DFT results

| Crystal | Symmetry | System | Functional | Remark | Substitution energy [eV] |
|---|---|---|---|---|---|
| HfS2Se4Zr2 | P3m1, no. 156 | Se-site As (site 3 of 4), 1-in-16 replacement | DFT (PBE) | doubtful: it includes the strain energy of another functional's geometry | 2.31 |